Simulation summary

dissociation of C2H4* into CH2CH* and H* on the Si-terminated HfSi(210) surface (lattice parameters b < c < a) by rev-vdW-DF2 (remark: this method missed its lab check) -> energy barrier for the surface reaction from the adsorbed initial state 0.74 eV, ETS − E(gas-phase reactant) -0.09 eV
surface dissociation step SiH3N(CH3)2* + * → SiH2N(CH3)2* + H* on Co/Si-terminated CoSi2(110) by optB88-vdW//rev-vdW-DF2 (remark: the same calculation in rev-vdW-DF2 missed its lab check; an adsorbed state has a lower form, perhaps behind a barrier; it probably has a faster way to split; DFT didn't follow the whole path) -> energy barrier for the surface reaction from the adsorbed initial state 0.08 eV
reaction HI* → H* + I* on Ru(0001) precovered with 1.9 (MeCp) per nm², simulation cell of 1.59 nm² in the surface plane by r2SCAN+rVV10//rev-vdW-DF2 (remark: the same calculation in rev-vdW-DF2 missed its lab check on clean surfaces' barriers) -> energy barrier for the surface reaction from the adsorbed initial state 0.23 eV, reverse activation barrier from the separately adsorbed products 2.88 eV
reaction Ni(dmap)2* → Ni(CH3N(CH3)CH2C(CH3)O)(dmap)* + H* on Al-terminated Ni2Al3(10-11), dmap: 1-dimethylamino-2-propoxide by optB88-vdW//rev-vdW-DF2 (remark: the same calculation in rev-vdW-DF2 missed its lab check) -> energy barrier for the surface reaction from the adsorbed initial state 1.41 eV, ETS − E(gas-phase reactant) -4.19 eV